Simulation summary

optB88-vdW predicts that Cu<sub>2</sub>HfP<sub>2</sub> (P-3m1, #164) (-1.5% biaxial strain in (0001), no Poisson relaxation) has a density of states within about 0.2 eV of the Fermi level of 0.129 states/eV per atom, an energy relative to the unstrained cell of 7.232 meV/atom and a mean in-plane stress, positive in tension of -5.074 GPa. HSE06 gives NiRu (Pm-3m) (on the lattice of NiCu) a density of states within about 0.2 eV of the Fermi level of 0.585 states/eV per atom and a largest spin moment on one atom of 0.000 μB.